Au2TeSe in Cmc21, no. 36 | PET-MAD-S 1.6 (machine-learned potential) | ΔHf 0.05 eV per atom
Mg4SnSe2Te3 in R3m, no. 160 | PET-OMAD-S (machine-learned potential) | Voigt–Reuss–Hill shear modulus 29.73 GPa | VRH-averaged elastic modulus E 74.91 GPa | c11 87.68 GPa | c12 31.27 GPa | c13 35.52 GPa | c33 88.04 GPa
Cu3Zn in P63/mmc, no. 194 | optPBE-vdW | density of states within about 0.2 eV of the Fermi energy 0.267 states/eV per atom
Nb3MoRu2 in P4/mmm | HSE12s | c44 96.72 GPa | Poisson's ratio νH in the Hill approximation 0.304 | speed of sound (longitudinal, polycrystalline) 6.388 km/s | aggregate shear-wave velocity VS 3.392 km/s | Debye characteristic temperature from elastic data 449.7 K
Y4BNS2 in P2/m, no. 10 | PBEsol | lowest ω_opt(Γ) (< 0 if imaginary) 109.2 cm⁻¹ | λ 0.208 | mean free path of electrons at 300 K 11.29 nm
YZn4Ag in F-43m, no. 216 | LDA | ΔHf -0.27 eV per atom
ScTaO4 in C2/m, no. 12 | SevenNet-l3i5 (machine-learned potential) | lowest ω_opt(Γ) (< 0 if imaginary) 66.42 cm⁻¹
Na2Mg2SbP in P4mm, no. 99, periodic 1/1 multilayer | PBEsol | V/N 24.0 Å3/atom
BaMgGe in P4/nmm, no. 129 | vdW-DF3-opt1 | density of states within about 0.2 eV of the Fermi energy 0.111 states/eV per atom
Ga4Al2P3As3 in P-4m2, no. 115, uniaxial [100] strain of +1.5% | TASK | theoretical smallest direct gap 2.210 eV
BeIn2SnAs2P2 in C2 | HISS+SOC | theoretical E_gap 1.67 eV
Cs3Li3As2 in R-3m, no. 166 | LDA | c33 26.80 GPa | c44 8.82 GPa | Poisson's ratio νH in the Hill approximation 0.350 | speed of sound (longitudinal, polycrystalline) 2.607 km/s | aggregate shear-wave velocity VS 1.251 km/s | Debye characteristic temperature from elastic data 133.6 K
CsLiSO4 in F-43m, no. 216 | PBEsol (remark: without LO-TO splitting) | highest-frequency Γ mode without LO–TO splitting 1108 cm⁻¹
MgScZnNi in F-43m, no. 216 | HISS | lowest ω_opt(Γ) (< 0 if imaginary) 87.62 cm⁻¹
Sr2CN2ClBr in Cm | r²SCAN | V/N 22.2 Å3/atom
Mo3Ag in Pm-3n | HSE06 | ΔHf 0.53 eV per atom